Bi2Ba2S5 (C2/m, no. 12) | r2SCAN+rVV10 | nearest neighbours (Bi–S): 2.76 Å | nearest neighbours (Ba–S): 3.08 Å
InZnSr2N (P2_1/m, no. 11) | r2SCAN+rVV10 | nearest neighbours (Zn–N): 1.92 Å | nearest neighbours (Sr–N): 2.55 Å | nearest neighbours (Zn–In): 2.71 Å
Mg2LaBa (P4/mmm, no. 123) | r2SCAN meta-GGA | nearest neighbours (La–Mg): 3.45 Å | nearest neighbours (Ba–Mg): 3.81 Å
ReRb2Br5F (I4mm, no. 107) | r2SCAN+rVV10 | nearest neighbours (Re–F): 1.95 Å | nearest neighbours (Re–Br): 2.50 Å | nearest neighbours (Rb–Br): 3.62 Å
Sc2BaAs2O (P4/mmm, no. 123) | r2SCAN meta-GGA | nearest neighbours (Sc–O): 2.13 Å | nearest neighbours (Sc–As): 2.80 Å | nearest neighbours (Ba–As): 3.52 Å
LaFeSi2 (Pnma) | r2SCAN meta-GGA | nearest neighbours (Fe–Si): 2.36 Å | nearest neighbours (La–Si): 3.09 Å
NbMn2Rh3 (Cmmm) | r2SCAN meta-GGA | nearest neighbours (Nb–Rh): 2.62 Å | nearest neighbours (Mn–Rh): 2.66 Å
In3Ru2Y2 (C2/m, no. 12) | r2SCAN meta-GGA | nearest neighbours (Ru–In): 2.68 Å | nearest neighbours (Y–Ru): 2.93 Å
Sc2Co2Sn (C2/c) | r2SCAN meta-GGA | nearest neighbours (Co–Co): 2.17 Å | nearest neighbours (Co–Sn): 2.59 Å | nearest neighbours (Sc–Co): 2.76 Å
Mo4TaTi (Cmmm, no. 65) | r2SCAN meta-GGA | nearest neighbours (Mo–Mo): 2.68 Å | nearest neighbours (Ta–Mo): 2.78 Å | nearest neighbours (Ti–Mo): 2.78 Å
PdRuHf2 (P4/mmm, no. 123) | r2SCAN meta-GGA | nearest neighbours (Hf–Ru): 2.80 Å | nearest neighbours (Hf–Pd): 2.87 Å
CdSr2BaO4 (Cmcm, no. 63) | r2SCAN meta-GGA | nearest neighbours (Cd–O): 2.16 Å | nearest neighbours (Sr–O): 2.43 Å | nearest neighbours (Ba–O): 2.75 Å
C13H10Cl2O3S (P-1, no. 2) | r2SCAN+rVV10 | nearest neighbours (C–H): 1.08 Å | nearest neighbours (C–C): 1.38 Å | nearest neighbours (C–O): 1.39 Å | nearest neighbours (O–S): 1.43 Å | nearest neighbours (C–Cl): 1.72 Å
C13H15ClN2O4 (P-1, no. 2) | r2SCAN+rVV10 | nearest neighbours (H–N): 1.03 Å | nearest neighbours (C–H): 1.08 Å | nearest neighbours (C–O): 1.22 Å | nearest neighbours (N–N): 1.29 Å | nearest neighbours (C–N): 1.32 Å | nearest neighbours (C–Cl): 1.79 Å
Pd9Nb2Y (P4/mmm, no. 123) | r2SCAN meta-GGA | nearest neighbours (Nb–Pd): 2.73 Å | nearest neighbours (Pd–Pd): 2.77 Å | nearest neighbours (Y–Pd): 2.82 Å
Nb2EuRa3O9 (P-3m1, no. 164) | r2SCAN meta-GGA | nearest neighbours (Nb–O): 1.93 Å | nearest neighbours (Eu–O): 2.36 Å | nearest neighbours (Ra–O): 2.97 Å
Ti3Cu2Al4 (C2/m) | r2SCAN meta-GGA | nearest neighbours (Cu–Al): 2.39 Å | nearest neighbours (Ti–Cu): 2.74 Å | nearest neighbours (Ti–Al): 2.78 Å
RbLiCd2Cl6 (C2/c) | r2SCAN+rVV10 | nearest neighbours (Li–Cl): 2.31 Å | nearest neighbours (Cd–Cl): 2.44 Å | nearest neighbours (Rb–Cl): 3.16 Å
Y8GeTe4Se3 (R-3m, no. 166) | r2SCAN+rVV10 | nearest neighbours (Y–Ge): 2.81 Å | nearest neighbours (Y–Se): 2.85 Å | nearest neighbours (Y–Te): 3.11 Å
CaBi(BF4)F6 (P21/c) | r2SCAN meta-GGA | nearest neighbours (B–F): 1.40 Å | nearest neighbours (Bi–F): 1.97 Å | nearest neighbours (Ca–F): 2.30 Å
Fe4ThSb12 (Im-3, no. 204) | r2SCAN meta-GGA | nearest neighbours (Fe–Sb): 2.53 Å | nearest neighbours (Th–Sb): 3.39 Å
In3Ni12Sb (P4/mmm, no. 123) | r2SCAN meta-GGA | nearest neighbours (Ni–Ni): 2.59 Å | nearest neighbours (Ni–Sb): 2.59 Å | nearest neighbours (Ni–In): 2.61 Å
Mn2CuCaBa2F14 (C2/c, no. 15) | r2SCAN+U | nearest neighbours (Mn–F): 1.83 Å | nearest neighbours (Cu–F): 1.89 Å | nearest neighbours (Ca–F): 2.27 Å | nearest neighbours (Ba–F): 2.68 Å
SnMnSr2O6 (P4/mmm, no. 123) | r2SCAN+U | nearest neighbours (Mn–O): 1.86 Å | nearest neighbours (Sn–O): 1.97 Å | nearest neighbours (Sr–O): 2.70 Å